Simulation summary

Compound, Space group, System, Theory, Theoretical smallest valence-to-conduction band gap at the same k-point [eV], experiment
InGaAl2P4, I-42m, -, HSE06@PBE, 2.423, -
Ga2Al2P3As, P3m1, in the unit cell of In2Al2P3As, DFT (PBEsol), 0.966, -
antifluorite sodium selenide, Fm-3m, pressure: 3 GPa, GW (G0W0@PBEsol), 3.995, -
zinc blende beryllium telluride, -, +2% strain applied along the [111] axis, PW91, 3.297, unstrained BeTe (F-43m): smallest direct gap 4.1 eV (298 K)